Simulation summary

* substitutional Ge on an In site near the amorphous HfO2/amorphous In2O3 interface, within non-crystalline In2O3, 3.1 Å from interface no. 1: TASK (remark: one site in one model; a metastable level in HSE06; the glass itself may hold the carrier; includes a wider rearrangement of the stack; involves a charge at which the stack's own anions bond to each other; the same calculation in HSE06 missed its lab check) E(+3/+2) − E_V, with E_V of amorphous In2O3 0.94 eV